Simulation summary

compound; space group; system; theory; remark; result
monoclinic InAsTe₃; P2₁/m; -; HSE06+D3; -; "share of the heat-carrying phonons' scattering that is by four-phonon collisions at 300 K by the Boltzmann equation in HSE06 5.7 %; free path beyond which half of the heat is carried at 300 K by the Boltzmann equation in HSE06 22.0 nm"
rhombohedral Th₂BI₂; R3̄m; -; rev-vdW-DF2; -; "density 7.88 g/cm³; energy above competing phases -27 meV/atom; states at Fermi level 0.48 per eV per atom"
tetragonal Pd₂PrO₄; I4₁/a; wavelength: 633, thickness: 10; PBEsol, from the optical spectrum; -; plasma energy of the free electrons 2.26 eV
tetragonal InPtGe; P4/nmm; -; DFT-r2SCAN; -; "shear modulus 29 GPa; Young's modulus 80 GPa"
MgCd3Se4; I-42m; -; r2SCAN+rVV10; -; bulk modulus 53 GPa
rhombohedral ZnSbO₃; R3; -; DFT-r2SCAN; -; bulk modulus 124 GPa
monoclinic Fe₂O₅P; C2/c; -; PBEsol+DMFT at 600 K with no U on the anions; with a gap that is probably too wide; "photon energy at which an insulator's absorption reaches 5 per μm by DMFT 4.2 eV; absorption coefficient at 633 nm by DMFT 0.0 per μm; reflectance at 633 nm by DMFT 8 %; solar absorptance of an insulator's 200 nm film by DMFT 1 %"
tetragonal Sn₂Pd₈Ge; P4/mmm; -; the bands' velocities (r2SCAN, with PBEsol's spin-orbit correction); -; plasma energy in r2SCAN, with any correction for spin-orbit coupling 2.96 eV
(102̄)-oriented monoclinic GaMgF₅ surface; C2/c; -; DFT-r2SCAN; -; surface energy 0.51 J/m2
perovskite CeSrO₃; -; -; HSE06, with a core hole and no reference; -; mean O 1s binding energy with a core hole in HSE06 525.68 eV
(010)-oriented triclinic W₂Li₂O₇ surface; P1̄; -; DFT-r2SCAN; -; surface energy 0.40 J/m2
tetragonal ordered Mg₀.₂₅Cd₀.₅Zn₀.₂₅Te; I4̄; -; strained cells' stresses (r2SCAN+rVV10); -; longitudinal modulus, as AMSET was given it 64 GPa